Compound, Symmetry, Theory, IP [eV]
SrAl₂C₂(001) surface, "Pnma, No. 62", DFT (r2SCAN), 2.49